Simulation summary

| compound | symmetry | case | functional | remark | result |
|---|---|---|---|---|---|
| MoRhCu4 | F-43m | - | r2SCAN | - | mean atomic volume 12.3 Å³/atom |
| Mg4NaPAs2 | No. 123 | - | optPBE-vdW | - | mean atomic volume 23.8 Å³/atom |
| ordered Cd0.5Zn0.5S0.75Se0.25 | No. 35 | +1.2% uniaxial strain along [010] | BEEF-vdW | - | mean atomic volume 24.4 Å³/atom |
| CaRuO4 | I41/a | - | HSE06 | - | a-axis length 5.205 Å; lattice constant c 11.58 Å; volumetric mass density 4.344 g/cm³; average distance from each atom to its closest neighbor 1.876 Å |
| ordered Ca0.75Sr0.25O | No. 65 | - | HSE06+BSE | - | RI at 589 nm (incl. excitons) 1.988 |
| LaMo2Ga2C | P4/mmm | - | HSE12s | - | theoretical VBM–CBM gap 0.00 eV |
| Hf3Nb5Ru4 | I4/mmm | -2% uniaxial strain along [001] | PBEsol | without LO-TO splitting | highest phonon wavenumber at q = 0 (without LO–TO splitting) 229 cm^-1 |
| AgHS | No. 39 | +0.75% biaxial strain in the (100) plane | HSE06+D3 | - | mean atomic volume 19.2 Å³/atom |